First-principles data

At the r2SCAN+rVV10 level, the reaction Ga-O + NH3 → Ga-NH2 + H-O of one molecule with one Ga-O bond in Ga2O3 glass (at one 1.79 Å bond picked for a low transition state and for a low product, with the attacked Ga bonded to 4 O, and the leaving O to 2 Ga at an angle of 103° to the bond, with the molecule beside it, before it reacts) (remark: a learned potential made the glass; other bonds change too) shows a distance between the attacked Ga and the leaving O of 2.92 angstrom, a Ga···N separation of the attacked centre and the guest molecule's N of 1.99 angstrom, an interatomic distance between the reacting molecule's N and the migrating H of 1.04 angstrom and a distance between the leaving-group oxygen and the transferring hydrogen of 1.74 angstrom.
At the HSE06 hybrid DFT level, C on O's site next to Ge on Al's site in alpha-Al2O3 in R-3c (in its lowest form at each charge) (remark: the supercell may bias an open shell's anisotropy; not checked against measurements) shows a ΔEf (q = +1, EF = E_VBM) at a hydrostatic volume change ΔV/V0 = -1.5% of 166 meV, a ΔEf (q = +1, EF = E_VBM) at a hydrostatic volume change ΔV/V0 = +1.5% of -161 meV, an E_form(ε_biax = -2%) − E_form(ε_biax = 0), (001) plane, q = +1, EF = EV of 362 meV, an E_form(ε_biax = +2%) − E_form(ε_biax = 0), (001) plane, q = +1, EF = EV of -164 meV, a strain-induced shift in formation energy for the lowest-energy defect orientation, uniaxial stress along [100], -1% strain, q = +1, EF = E_VBM of 51 meV and a strain-induced shift in formation energy for the lowest-energy defect orientation, uniaxial stress along [100], +1% strain, q = +1, EF = E_VBM of -39 meV.
At the HSE06 at r2SCAN's lattice level, the As_Ga–B_Ga complex in cubic GaAs (defect charge 0, Cs point symmetry) shows a mean B–As distance over 4 neighbors of the defect B atom in a 64-site cell with one k-point of 2.137 angstrom.
At the r2SCAN meta-GGA level, the Ti_Al-N_i pair in tetragonal Al2Cu in I4/mcm, no. 140 (θ phase, supercell of 96 sites, pair separation 4.54 Å, no common host neighbour, N coordinated by 4 Al) shows a shortest nitrogen-aluminum distance of 1.89 angstrom.
At the r2SCAN meta-GGA level, Cr on Cd's site in zinc-blende CdTe in F-43m (net spin 3 μB at charge +1 and 4 μB at charge 0) (remark: such values missed their lab check) shows a structural relaxation energy of the q = +1 state from the atomic positions of the q = 0 state of 0.15 eV, a HR factor, q = +1, starting at the q = 0 geometry of 22, an effective phonon energy ħΩ in charge state +1, along the +1/0 configuration coordinate of 6 meV, a structural relaxation energy of the q = 0 state from the atomic positions of the q = +1 state of 0.18 eV, a HR factor, q = 0, starting at the q = +1 geometry of 23 and an effective phonon energy ħΩ in charge state 0, along the +1/0 configuration coordinate of 7 meV.
According to ωB97M-V/C-PCM//B3LYP-D4, Al-O bond scission in Al(OH)2(H2O)-OSi(OH)3 (Al silicate cluster model) by aqueous HF in the presence of H3O⁺ (3 extra explicit H2O, [preassociated etchant] = 1 M, via initial coordination of the entering group to the metal) (remark: this method missed its lab check; includes the metal's uptake of water; the metal may hold too few waters; forms with a further bridge, which can be much lower, were left out) has a relative Gibbs energy of the pre-reactive complex (25 °C, separated reactants as zero) of -72.5 kJ mol⁻¹ and a Gibbs free energy of TS3 (Al-O bond cleavage) relative to the separated reactants at 25 °C of -40.8 kJ mol⁻¹.
At the rev-vdW-DF2 level, Me-amd adsorbed on Al-terminated Ni2Al3(10-11) (Me-amd: N,N'-dimethylacetamidinate) (remark: this method missed its lab check) shows a formation energy taking CH4(g), NH3(g) and H2(g) as reference states of 1.85 eV.
At the HSE06 hybrid DFT level, interstitial F next to interstitial O in zinc-blende SiGe in F-43m (an ordered alloy, charge 0, spin 1/2, about Cs symmetry, nucleus: Si with 4 Ge at 2.39 to 2.40 Å, 5.95 Å from the atom with the most spin) (remark: this charge is never the stable one; sensitive to the k-mesh; the isotropic part lacks core polarization) shows an isotropic HFCC of ²⁹Si of -18.2 MHz and a ²⁹Si anisotropic hyperfine parameter b (with A∥ = a + 2b) of -2.61 MHz.
According to r2SCAN on HSE06 geometries, the point defect Os_Hf in baddeleyite-type HfO2 (charge -1, spin 1/2, about C1 symmetry, nucleus: O with 3 Hf at 2.13 to 2.24 Å and 1 Os at 2.21 Å, 2.21 Å from the atom with the most spin) (remark: in a test radical the isotropic part was over 25% off the all-electron value) has an isotropic ¹⁷O HFCC of -7.59 MHz and an axial component of the ¹⁷O hyperfine tensor, (A∥ − A_iso)/2 of -2.53 MHz.
According to r2SCAN meta-GGA, the Ta_Hf–H_i complex in ZrHfO4 in Pc, no. 7 (total spin moment of 1 μB in the +1 charge state and 0 μB in the 0 charge state, with a metastable structure in the +1 charge state) (remark: one charge is never the lowest (negative U); such energies were too low in their lab check) has a vertical optical ionization energy, electron to the conduction band, initial charge state 0 of 4.36 eV.
According to r2SCAN meta-GGA, the Si_Zr–Ti_Zr complex in monoclinic ZrO2 in P2_1/c, no. 14 (defect charge of 0) (remark: such values missed their lab check, which had only other elements) has a Zr 3d XPS binding energy shift from the pristine host (initial-state approximation, one atom 3.2 Å away from the defect center) of 0.17 eV and a Zr 3d XPS binding energy shift from the pristine host (initial-state approximation, one atom 4.3 Å away from the defect center) of 0.05 eV.
According to harmonic transition-state theory on rev-vdW-DF2, the reaction HCOOH* → HCO* + OH* on Rh(111) precovered with 1.3 hfac per nm² (1.57 nm² cell, hfac: hexafluoroacetylacetonate) (remark: this method missed its lab check on clean surfaces' barriers; the barrier may be too high, as the path starts above the reactants' lowest state) has a log10 k_fwd (s⁻¹) at 200 °C of 6.7, a log10 k_fwd (s⁻¹) at 300 °C of 7.7, a log10 k_fwd (s⁻¹) at 400 °C of 8.4 and a log10 of the backward rate constant in site⁻¹ s⁻¹ at 300 °C and unit coverages of 6.8.
At the CCSD(T)//ωB97X-D3(BJ) level, the gas-phase ion-pair formation e⁻ + GaBr3(NHMe2) → GaBr2(NHMe2)⁺ + Br⁻ + e⁻ (remark: not checked against measurements) shows a thermochemical threshold at 0 K of 6.89 eV.
According to r2SCAN ΔSCF, the Mg_Ga–Si_Ga complex in wurtzite GaN in P6_3mc, no. 186 (charge 0, atom: Si with 4 N at 1.74 to 1.79 Å, part of the defect) (remark: such values missed their lab check; the frozen core may make Si's shifts 10 to 20% too large) has a Si 2p BE shift referenced to the silicon-on-gallium defect with charge +1 of -0.50 eV, an initial-state component of the Si 2p XPS chemical shift, referenced to silicon substituting for gallium in the +1 charge state of -0.52 eV and a final-state contribution to the Si 2p core-level shift relative to Si on the Ga site in charge state +1 of 0.02 eV.
According to r2SCAN ΔSCF on r2SCAN+rVV10 geometries, an N atom (in C8H24N4Ta; bonded to 2 C and Ta; N-C 1.45 to 1.46 Å, N-Ta 1.97 Å) of reacted Ta(NMe2)5 (split into C8H24N4Ta (on Ge) and C2H6N (on Ge)) on clean Ge(100)-p(2×2) with buckled dimers (surface concentration Γ = 0.78 nm⁻²) (remark: its lab check passed, but had no case like this; other products may be lower) has a N 1s core-level binding energy (CLBE, from the surface's pre-adsorption vacuum level, aligned to one measured peak) of 403.63 eV.
According to r2SCAN ΔSCF on r2SCAN+rVV10 geometries, a Cl atom (in C6H18Cl2GeSbSi2; bonded to Ge; accepting an H bond from O; one of 2 alike) of the adsorbed product of the step O-GeCl3* + Sb(SiMe3)3 → O-GeCl2(Sb(SiMe3)2)* + SiMe3Cl (earlier: GeCl4 binds at O-H and loses Cl as HCl) on silanol-terminated SiO2 (α-cristobalite, (101) face) with 4.9 single ≡Si–OH sites per nm² (surface concentration Γ = 0.61 nm⁻²) (remark: its lab check passed, but had no case like this; the product may have lower forms; less sure, as electrons probably drifted into a level that the hole pulls down) has a Cl 2p3/2 core-level binding energy (CLBE, from the surface's pre-adsorption vacuum level, aligned to one measured peak) of 205.16 eV.
At the rev-vdW-DF2 level, the band of the Si-F stretch of F bonded to Si (mixed with the antisymmetric Si-N stretch of NH bonded to two Si; motion of the slab's own bonds; 9 modes per cell) on β-Si3N4(0001) with 6.0 F and 6.0 NH per nm² (1.5 nm² cell) (remark: such values missed their lab check in r2SCAN+rVV10) shows an intensity-weighted mean harmonic frequency of 846 1/cm.
At the rev-vdW-DF2 level, the reaction SiHCl3* → SiCl3* + H* on Si-terminated tetragonal MoSi2(112) precovered with 3.6 (Cp) per nm² (1.65 nm² cell) (remark: this method missed its lab check on clean surfaces' barriers; the barrier may be too high, as the path starts above the reactants' lowest state; the layer rearranges into a higher form than its reference, and a lower one may exist; the search may have missed a lower arrangement of the layer; the barrier may be too low, as DFT didn't follow the whole path) shows a barrier height from the adsorbed reactant to the transition state of 1.73 eV and a transition-state energy referenced to the vapor-phase reactant of 1.39 eV.
According to r2SCAN with a full core hole, an O atom (neighbours Zn at 1.92 Å (which has 4 O), Zn at 1.98 Å (4 O), In at 2.05 Å (6 O), In at 2.10 Å (5 O)) in amorphous indium-zinc oxide (1:3 In:Zn) (undefected host, quenched structure no. 5, broadening width 1 eV, energies corrected to reproduce the experimental peak in ZnO) (remark: such values missed their lab check; a learned potential made the glass) has an onset energy of the oxygen K-edge NEXAFS spectrum at the 0.25 Mb level of 531.97 eV, a center of gravity of the O K-edge absorption from 528 to 548 eV of 539.03 eV, a photon energy of the 1st of 3 absorption maxima at the oxygen K edge of 533.7 eV, an O K-edge absorption peak energy (2nd of 3 peaks) of 540.0 eV and an E_peak (O K-edge absorption, peak 3 of 3) of 546.5 eV.
According to HSE06 hybrid DFT, the B_Al–Si_Al complex in 2H-AlN (charge 0, spin 1/2, about C1 symmetry, nucleus: Al with 4 N at 1.88 to 1.94 Å and 1 B at 2.46 Å, 2.46 Å from the atom with the most spin) has a quadrupole coupling constant CQ(²⁷Al) of -2.09 MHz, a η_EFG of 0.23, a Voronoi atomic spin population ρ of 0.072 electrons, an integrated s spin density inside the atomic PAW sphere of -0.001 electrons, a p-projected spin magnetization within the atom's PAW sphere of 0.011 electrons and a d-projected spin magnetization within the atom's PAW sphere of 0.015 electrons.
According to r2SCAN+rVV10//rev-vdW-DF2, the reaction Al(CH3)2I* → Al(CH3)2* + I* on Al-terminated D023-ZrAl3(110) (remark: this method puts whole depositions too far uphill) has a reaction energy with each species adsorbed separately of -0.24 eV.
At the r2SCAN meta-GGA level, InGaZnO4 (R3m) containing 1.4×10²¹ cm⁻³ of Br_O defects (2.78% of O sites) (Ga–Zn layer-segregated crystal, periodically repeated neutral dopant, mirror-only (m) site next to 1 Ga and 3 Zn, fixed undoped r2SCAN cell, no spin–orbit coupling) (remark: not checked against measurements) shows a ratio of doped to pristine band group velocity at the Fermi level, with supercell folding corrected for of 1, a spectral weight retained by the unfolded band at EF of 96 %, a bromine admixture in the band at the Fermi energy of 1.2 % and a projected weight of the undoped band on the atom to be replaced, at the Fermi surface of 1.2 %.
At the PBEsol at r2SCAN's lattice level, the C_B–H_i complex in c-BN (-2 charge state, slightly distorted from Cs to C1 symmetry) shows a H–C bond length at the defect of 1.050 angstrom.
According to r2SCAN meta-GGA, an In atom (bonded to 5 O; to 4 O without the defect; 3.94 Å from the defect) at an O vacancy with one H 3.7 Å away (charge -1; as H on metal; the missing O was bonded to 1 In and 2 Zn; the metals nearest to the vacant site are In at 1.7 Å, Zn at 1.8 Å, Zn at 1.9 Å, Zn at 2.5 Å and Zn at 3.2 Å) in low-density amorphous InGaZnO4 (5.24 g/cm³) (remark: not checked against measurements; a learned potential made the glass; metals trap two of the electrons, and in HSE06 such forms are almost never as stable as charge +1; without the cell's charged background, about 0.2 eV higher per unit of positive charge; with the core hole its sign may differ) has a ΔEB(In 1s, initial state) with respect to the pristine-film In average of -0.04 eV and an In 1s binding energy shift in the initial-state approximation, relative to the same atom without the defect of -0.22 eV.
At the PBEsol on rescaled r2SCAN geometries level, a freestanding 2.96-nm-thick (101)-oriented thin film of tetragonal Pt2Si in I4/mmm, no. 139 (27 atomic planes, Pt termination top and bottom, bulk-truncated d12(Pt–Si) = 0.82 Å, 300 K, I ∥ [010]) (remark: not checked against measurements) shows a ballistic conductance per unit width for a Fermi level shift of -0.2 eV of 16.0 G₀/nm, a ballistic conductance per unit width for a Fermi level shift of -0.1 eV of 15.3 G₀/nm, a ballistic conductance per unit width for a Fermi level shift of +0.1 eV of 15.6 G₀/nm and a ballistic conductance per unit width for a Fermi level shift of +0.2 eV of 15.6 G₀/nm.
According to r2SCAN meta-GGA, a Ga atom (bonded to 4 O; 2.40 Å from the defect) at interstitial H (charge -1; as a hydroxyl; nearest metals Ga at 2.4 Å, In at 2.5 Å, In at 2.6 Å, Ga at 2.6 Å and Ga at 2.8 Å) in amorphous In-Ga oxide (In:Ga = 1:1) (remark: such values missed their lab check; a learned potential made the glass; it may ionize in a larger cell; metals trap two of the electrons, and in HSE06 such forms are almost never as stable as charge +1; includes a lasting rearrangement of the glass) has a C_Q(⁷¹Ga) of -9.2 MHz and a quadrupolar asymmetry of 0.47.
At the LAK on r2SCAN geometries level, an O atom (bonded to 3 Ga; 1.70 Å from the defect) at interstitial H (charge -1; as a hydroxyl; nearest metals Zn at 2.5 Å, Zn at 2.5 Å, Ga at 2.6 Å, Ga at 2.6 Å and Ga at 2.9 Å) in a-InGaZnO (In:Ga:Zn = 1:2:1) (remark: such values missed their lab check; a learned potential made the glass; metals trap two of the electrons, and in HSE06 such forms are almost never as stable as charge +1; includes a lasting rearrangement of the glass) shows a NQCC C_Q for ¹⁷O of 4.47 MHz.
According to TASK, the La_Si defect near the polar-face SiO2/4H-SiC interface (site bound to 4 C in 4H-SiC, 0.9 Å from interface 2, where its (000-1) carbon face meets SiO2) (remark: one site in one model; includes a wider rearrangement of the stack; not converged with the cell's size; its depth differs with its charge) has an effective U for charge state -2 of -3.56 eV.
At the r2SCAN+rVV10 level, Al2SeTe2 monolayer, α-In2Se3 structure, selenium-aluminum-tellurium-aluminum-tellurium from the bottom (the polar form is the one with its fourfold metal below, lowest form kept from a search in a 1×1 cell, on the polar form's lattice, space group P3m1) (remark: not checked against measurements; only roughly relaxed, and may have returned to the polar or another known form) shows a total energy referenced to the polar state of -9.00 meV per 5-atom cell, a magnitude of the electrostatic potential drop across it of 1.36 V and a distance between the top and bottom atomic planes of 6.68 angstrom.
According to r2SCAN meta-GGA, interstitial O near the a-Al2O3/a-InGaZn4O7 interface (0.7 Å into the amorphous Al2O3 from interface 1, bonded to 1 Al + 3 Zn at charge +1, bonded to 1 Al + 1 Ga + 1 Zn at charge -2) (remark: one site in one model; a metastable level in HSE06; the glass itself may hold the carrier; the defect moves or rebonds away from this site; not converged with the cell's size; the same calculation in HSE06 missed its lab check) has a (0/-1) charge transition level above the VBM of amorphous InGaZn4O7 of 0.10 eV.
According to r2SCAN+rVV10//rev-vdW-DF2, the decomposition of AlI3* to AlI2* + I* over Al/Ni-terminated NiAl(110) in the presence of preadsorbed atomic chlorine (7.5 atoms/nm²) (slab area 0.94 × 10⁻¹⁴ cm² per cell) (remark: the same calculation in rev-vdW-DF2 missed its lab check on clean surfaces' barriers; the saddle has no imaginary mode on a rigid slab; any barrier to entering the layer is left out) has a transition-state energy referenced to the vapor-phase reactant of -0.93 eV.
At the RPBE ΔSCF on r2SCAN+rVV10 geometries level, a C atom (in C2H6N; bonded to 3 H and N; one of 2 alike) of reacted Ta(NMe2)5 (split into C8H24N4Ta (on Ni and Si) and C2H6N (on Ni and Si)) on bare (010) surface of NiSi (space group Pnma, b < a and b < c) (surface concentration Γ = 0.44 nm⁻²) (remark: not checked against measurements; the thin slab distorts; the surface is metastable, as it has a lower form; other products may be lower) shows a C 1s binding energy plus the adsorbate-free surface's work function, minus the 1s binding energy of C bonded to 3 H and N in gas-phase Ta(NMe2)5 of -0.34 eV.